Simulation summary

PBEsol + Boltzmann transport predicts that Pnma Rh2Si(010) with one adsorbed O atom per cell (surface cell area 80 Å²) (remark: the same calculation in r2SCAN missed its lab check on pure metals; a wider cell would probably scatter more) has a diffuseness 1 - p of electron scattering (share of drift momentum lost, 0 if specular) of 0.650, an added resistivity times thickness per surface of a thick film (averaged over current directions) of 14.77 μΩ cm nm, an added resistivity times thickness per surface of a thick film (current along [100]) of 19.97 μΩ cm nm, an added resistivity times thickness per surface of a thick film (current along [001]) of 9.59 μΩ cm nm, a diffuse-scattering cross-section per defect of 17.4 Å² and a rise in resistivity times thickness over the clean surface's, scaled to one defect per nm² of 3.95 μΩ cm nm. PBEsol + Boltzmann transport predicts that O/W(110) (bcc) with one O adatom per cell (surface cell area 114 Å²) (remark: the same calculation in r2SCAN missed its lab check) has a diffuseness 1 - p of electron scattering (share of drift momentum lost, 0 if specular) of 0.254, an added resistivity times thickness per surface of a thick film (averaged over current directions) of 3.41 μΩ cm nm, an added resistivity times thickness per surface of a thick film (current along [001]) of 3.76 μΩ cm nm, an added resistivity times thickness per surface of a thick film (current along [1-10]) of 3.07 μΩ cm nm, a diffuse-scattering cross-section per defect of 22.1 Å² and a rise in resistivity times thickness over the clean surface's, scaled to one defect per nm² of 2.97 μΩ cm nm. r2SCAN + Boltzmann transport gives D022 Al3Ta(112) with a flat, clean surface (smallest surface unit cell) (remark: this method missed its lab check on pure metals) a diffuseness 1 - p of electron scattering (share of drift momentum lost, 0 if specular) of 0.677, an added resistivity times thickness per surface of a thick film (averaged over current directions) of 79.00 μΩ cm nm, an added resistivity times thickness per surface of a thick film (current along [11-1]) of 105.87 μΩ cm nm, an added resistivity times thickness per surface of a thick film (current along [1-10]) of 52.34 μΩ cm nm, a diffuseness 1 - p of electron scattering (share of drift momentum lost, 0 if specular) (before relaxation) of 0.670 and an added resistivity times thickness per surface of a thick film (if it were fully diffuse) of 116.72 μΩ cm nm. r2SCAN + Boltzmann transport gives D022 Al3Ti(112) with one adsorbed N atom per cell (surface cell area 110 Å²) (remark: this method missed its lab check on pure metals) a diffuseness 1 - p of electron scattering (share of drift momentum lost, 0 if specular) of 0.864, an added resistivity times thickness per surface of a thick film (averaged over current directions) of 21.80 μΩ cm nm, an added resistivity times thickness per surface of a thick film (current along [11-1]) of 25.56 μΩ cm nm, an added resistivity times thickness per surface of a thick film (current along [1-10]) of 18.05 μΩ cm nm, a diffuse-scattering cross-section per defect of 19.2 Å² and a rise in resistivity times thickness over the clean surface's, scaled to one defect per nm² of 4.85 μΩ cm nm. r2SCAN + Boltzmann transport gives I4/mmm Pt2Si(112) with one adsorbed F atom per cell (surface cell area 137 Å²) (remark: this method missed its lab check on pure metals) a diffuseness 1 - p of electron scattering (share of drift momentum lost, 0 if specular) of 0.783, an added resistivity times thickness per surface of a thick film (averaged over current directions) of 23.48 μΩ cm nm, an added resistivity times thickness per surface of a thick film (current along [11-1]) of 20.28 μΩ cm nm, an added resistivity times thickness per surface of a thick film (current along [1-10]) of 26.63 μΩ cm nm, a diffuse-scattering cross-section per defect of -0.8 Å² and a rise in resistivity times thickness over the clean surface's, scaled to one defect per nm² of -0.24 μΩ cm nm. LAK + Boltzmann transport predicts that IrAl (110) face, CsCl-type, carrying 4.0 deposited oxygen atoms per square nanometre, put down at random and annealed (mean value from 2 model surfaces, 101 Å² per periodic surface cell) (remark: the same calculation in r2SCAN missed its lab check on pure metals; a wider cell would probably scatter more) has a diffuseness 1 - p of electron scattering (share of drift momentum lost, 0 if specular) of 0.481, an added resistivity times thickness per surface of a thick film (averaged over current directions) of 23.50 μΩ cm nm, an added resistivity times thickness per surface of a thick film (current along [001]) of 14.28 μΩ cm nm and an added resistivity times thickness per surface of a thick film (current along [1-10]) of 33.00 μΩ cm nm. PBEsol + spin-orbit coupling + Boltzmann transport predicts that I4/mmm Pt2Si(112) under a thin melt-quenched TiN layer (film areal density 44×10¹⁴ cm⁻², averaged over 2 structural models, A = 137 Å²) (remark: the same calculation in r2SCAN missed its lab check on pure metals; a learned potential made the layer; so thin a layer can crystallize, which makes the result depend on the cell) has a diffuseness 1 - p of electron scattering (share of drift momentum lost, 0 if specular) of 0.926, an added resistivity times thickness per surface of a thick film (averaged over current directions) of 28.82 μΩ cm nm, an added resistivity times thickness per surface of a thick film (current along [11-1]) of 26.88 μΩ cm nm and an added resistivity times thickness per surface of a thick film (current along [1-10]) of 30.79 μΩ cm nm. PBEsol + Boltzmann transport predicts that Mo/Si-terminated A15 Mo3Si(100) under a thin melt-quenched SiO2 layer (film areal density 38×10¹⁴ cm⁻², averaged over 2 structural models, A = 95 Å²) (remark: the same calculation in r2SCAN missed its lab check on pure metals; a learned potential made the layer) has a diffuseness 1 - p of electron scattering (share of drift momentum lost, 0 if specular) of 0.541, an added resistivity times thickness per surface of a thick film (averaged over current directions) of 10.74 μΩ cm nm, an added resistivity times thickness per surface of a thick film (current along the less resistive of two perpendicular surface axes) of 10.40 μΩ cm nm and an added resistivity times thickness per surface of a thick film (current along the more resistive of two perpendicular surface axes) of 11.07 μΩ cm nm. PBEsol + Boltzmann transport predicts that P-3m1 Pt2Al3(01-12) with one adsorbed N atom per cell (surface cell area 151 Å²) (remark: the same calculation in r2SCAN missed its lab check on pure metals) has a diffuseness 1 - p of electron scattering (share of drift momentum lost, 0 if specular) of 0.720, an added resistivity times thickness per surface of a thick film (averaged over current directions) of 20.56 μΩ cm nm, an added resistivity times thickness per surface of a thick film (current along [2-1-10]) of 14.14 μΩ cm nm, an added resistivity times thickness per surface of a thick film (current along [01-1-1]) of 27.09 μΩ cm nm, a diffuse-scattering cross-section per defect of 30.8 Å² and a rise in resistivity times thickness over the clean surface's, scaled to one defect per nm² of 8.79 μΩ cm nm. LAK + Boltzmann transport predicts that fluorite PtAl2(110) with one adsorbed C atom per cell (148 Å² surface cell) (remark: the same calculation in r2SCAN missed its lab check on pure metals) has a diffuseness 1 - p of electron scattering (share of drift momentum lost, 0 if specular) of 0.638, an added resistivity times thickness per surface of a thick film (averaged over current directions) of 9.30 μΩ cm nm, an added resistivity times thickness per surface of a thick film (current along [1-10]) of 9.16 μΩ cm nm, an added resistivity times thickness per surface of a thick film (current along [001]) of 9.43 μΩ cm nm, a diffuse-scattering cross-section per defect of 41.9 Å² and a rise in resistivity times thickness over the clean surface's, scaled to one defect per nm² of 6.10 μΩ cm nm. PBEsol + Boltzmann transport predicts that the (110) facet of CsCl-type NiAl after random addition of 0.75 ML of native atoms at crystal lattice positions (mean value from 2 model surfaces, 93 Å² per periodic surface cell) (remark: the same calculation in r2SCAN missed its lab check on pure metals) has a diffuseness 1 - p of electron scattering (share of drift momentum lost, 0 if specular) of 0.737, an added resistivity times thickness per surface of a thick film (averaged over current directions) of 10.15 μΩ cm nm, an added resistivity times thickness per surface of a thick film (current along [001]) of 7.66 μΩ cm nm and an added resistivity times thickness per surface of a thick film (current along [1-10]) of 12.64 μΩ cm nm. r2SCAN + Boltzmann transport predicts that Ti/Mo(100) (bcc) with one Ti adatom per cell (surface cell area 159 Å²) (remark: this method missed its lab check; the bare face reconstructs in this cell) has a diffuseness 1 - p of electron scattering (share of drift momentum lost, 0 if specular) of 0.712, an added resistivity times thickness per surface of a thick film of 9.11 μΩ cm nm, a diffuse-scattering cross-section per defect of 12.4 Å² and a rise in resistivity times thickness over the clean surface's, scaled to one defect per nm² of 1.59 μΩ cm nm.